{"formula": "cubic barium zirconate", "sg": "Pm3̄m", "case": "interstitial fluorine (Fᵢ)", "xc": "r²SCAN, against HSE06's band edges", "donor ionization energy [eV]": 2.64, "acceptor level above the VBM [eV]": 2.04, "depth ΔE of the deepest defect level from the closer of Ec and Ev [eV]": 2.04}
{"formula": "InS", "sg": "Pnnm", "case": "Ni on In's site", "xc": "r²SCAN, against HSE06's band edges", "donor ionization energy [eV]": 1.58, "acceptor level above the VBM [eV]": 0.72, "depth ΔE of the deepest defect level from the closer of Ec and Ev [eV]": 0.72}
{"formula": "BaTi6O13", "sg": "P-1", "case": "Sc on Ti's site", "xc": "r²SCAN, against HSE06's band edges", "donor ionization energy [eV]": 3.22, "acceptor level above the VBM [eV]": 1.09, "depth ΔE of the deepest defect level from the closer of Ec and Ev [eV]": 1.09}
{"formula": "Cu₂HgSiTeS₃", "sg": "Cm", "case": "interstitial hydrogen (Hᵢ)", "xc": "r²SCAN, against HSE06's band edges", "donor ionization energy [eV]": 0.37, "depth ΔE of the deepest defect level from the closer of Ec and Ev [eV]": 0.37, "acceptor level above the VBM [eV]": 0.84, "defect formation energy of interstitial hydrogen in the +1 charge state for EF at the top of the valence band [eV]": 0.80}
{"formula": "BN (boron nitride)", "sg": "F4̄3m", "case": "substitutional cobalt impurity at the boron site (Co_B)", "xc": "r²SCAN, against HSE06's band edges", "donor ionization energy [eV]": 4.07, "acceptor level above the VBM [eV]": 2.78, "depth ΔE of the deepest defect level from the closer of Ec and Ev [eV]": 2.78}
{"formula": "monoclinic hafnium oxide", "case": "interstitial aluminum (Alᵢ)", "xc": "r²SCAN, against HSE06's band edges", "donor ionization energy [eV]": 0.44, "acceptor level above the VBM [eV]": 5.24, "depth ΔE of the deepest defect level from the closer of Ec and Ev [eV]": 1.33}
{"formula": "SrPt₄As₆", "sg": "C2/c", "case": "interstitial hydrogen (Hᵢ)", "xc": "r²SCAN, against HSE06's band edges", "donor ionization energy [eV]": 0.05, "depth ΔE of the deepest defect level from the closer of Ec and Ev [eV]": 0.05, "defect formation energy of interstitial hydrogen in the +1 charge state for EF at the top of the valence band [eV]": 1.13}
{"formula": "Ca3GeO", "sg": "Pnma", "case": "As on Ge's site", "xc": "a hydrogen-like model (on r²SCAN's band mass)", "remark": "a hydrogen-like estimate", "donor ionization energy [eV]": 0.00, "depth ΔE of the deepest defect level from the closer of Ec and Ev [eV]": 0.00}
{"formula": "Zn2HfO4", "sg": "C2/m", "case": "interstitial S", "xc": "r²SCAN, against HSE06's band edges", "donor ionization energy [eV]": 2.67, "acceptor level above the VBM [eV]": 2.95, "depth ΔE of the deepest defect level from the closer of Ec and Ev [eV]": 1.88}
{"formula": "Lu2Mo4O15", "sg": "P21/c", "case": "interstitial N", "xc": "r²SCAN, against HSE06's band edges", "donor ionization energy [eV]": 2.69, "acceptor level above the VBM [eV]": 3.60, "depth ΔE of the deepest defect level from the closer of Ec and Ev [eV]": 2.09}
{"formula": "Pb₂Ti₃O₈", "sg": "C2/m", "case": "substitutional iron impurity at the titanium site (Fe_Ti)", "xc": "r²SCAN+rVV10, against HSE06's band edges", "donor ionization energy [eV]": 2.15, "acceptor level above the VBM [eV]": 0.82, "depth ΔE of the deepest defect level from the closer of Ec and Ev [eV]": 0.82}
{"formula": "BeZnSi₂P₄", "sg": "I4̄", "case": "interstitial selenium (Seᵢ)", "xc": "r²SCAN, against HSE06's band edges", "donor ionization energy [eV]": 1.42, "depth ΔE of the deepest defect level from the closer of Ec and Ev [eV]": 0.56}